First-principles data

r²SCAN-D4//ωB97X-D3(BJ) run on the product complex of the gas-phase ligand exchange Rh(CH2CHCH2)3 + Si2H6 → RhH(CH2CHCH2)2 + CH2CHCH2SiH2SiH3, singlet (remark: not checked against measurements) finished: enthalpy relative to the separated reactants at 298 K = -21.7 kJ mol⁻¹
ωB97M-V//ωB97X-D3(BJ) run on the product complex of the gas-phase abstraction RuOF4 + SiCl3 → RuOF3 + SiCl3F, doublet (remark: not checked against measurements) finished: enthalpy relative to the separated reactants at 298 K = -411.8 kJ mol⁻¹
r²SCAN-D4//ωB97X-D3(BJ) run on the product complex of the gas-phase ligand exchange Ir(acac)(CO)2 + SiH3N(CH3)2 → Ir(N(CH3)2)(CO)2 + SiH3OC(CH3)(CHC(CH3)(O)), singlet; acac: acetylacetonate (remark: not checked against measurements) finished: enthalpy relative to the separated reactants at 298 K = 65.2 kJ mol⁻¹
r²SCAN-D4//ωB97X-D3(BJ) run on product-side complex on the gas-phase silylation pathway from HfCl4 + SiHCl3 to Hf(SiCl3)Cl3 + HCl, singlet (remark: not checked against measurements) finished: enthalpy relative to the separated reactants at 298 K = 167.1 kJ mol⁻¹